DFT results

DFT-PBEsol run on In1 La6 Sn2 (space group #189) finished: elastic constant C33 = 51.25 GPa, elastic constant C44 = 16.12 GPa, Poisson's ratio (Hill average) = 0.365, longitudinal speed of sound in a polycrystal = 3.118 km/s, transverse speed of sound in a polycrystal = 1.435 km/s, elastic Debye temperature = 151.7 K
hybrid DFT (HSE06) run on Nb10 Ti1 (space group #12) finished: density of states within about 0.4 eV of the Fermi level = 1.214 states/eV per atom
DFT (r2SCAN) run on La4Cu2O (space group I4/mmm), (100) surface, 12.3 Å film finished: work function = 2.5 eV
r2SCAN-L run on MoSi2-type Cr₂Al, Re atom occupying a Cr lattice site, 1/18 substitution finished: substitution energy = -0.3 eV
DFT-PBEsol run on N6 Zn1 (space group #5) finished: shear modulus (Hill average) = 7.42 GPa, Young's modulus (Hill average) = 19.40 GPa, Poisson's ratio (Hill average) = 0.307
DFT-PBEsol run on Ag2SiSe3 (space group Cmc21), (010) surface, 10.8 Å film finished: electron affinity = 4.3 eV
DFT (r2SCAN) run on Nb8W (space group I4/mmm), (110) surface, 6.9 Å film finished: density of states within about 0.2 eV of the Fermi level = 1.179 states/eV per atom
hybrid DFT (HSE06) run on orthorhombic Cu₂GeSe₃, B atom occupying a Ge lattice site, 1/5 substitution finished: density of states within about 0.4 eV of the Fermi level = 0.163 states/eV per atom
hybrid DFT (HSE06) run on As3 In5 P1 Sb1 (space group #1) (remark: doubtful: it includes the strain energy of another functional's geometry) finished: energy of mixing from In5As4Sb and In5P4Sb in the I-4 structure = 1.084 meV/atom
DFT (r2SCAN) run on Ir1 La2 Ni4 Sb3 (space group #115), neutral Ni antisite on the Sb site (4-fold site), periodic cell with 30 atoms finished: density of states within about 0.4 eV of the Fermi level = 0.843 states/eV per atom
DFT-PBEsol run on BaSr3Cu2O6 (space group C2) (remark: doubtful: it relaxed to a cell whose proportions differ from the given one's by over 8%) finished: formation energy = -2.1 eV per atom
DFT (LDA) run on Ca1 Mg2 S3 (space group #71) finished: theoretical smallest direct gap = 2.905 eV
AM05 run on Zr5Rh4Cu (space group P4/mmm), (110) surface, 9.3 Å film finished: work function = 3.3 eV
vdW-DF3-opt1 run on Bi1 S4 Sr3 (space group #139), neutral interstitial H, periodic cell with 32 atoms finished: density of states within about 0.4 eV of the Fermi level = 0.136 states/eV per atom
SevenNet-0 (machine-learned potential) run on Ag8 In1 (space group #139) finished: lowest optical phonon at the zone centre (negative if imaginary) = 67.34 cm⁻¹
BEEF-vdW run on Ag1 Se5 Sn4 (space group #87), (110) face, film 13.0 angstroms in thickness finished: work function = 4.7 eV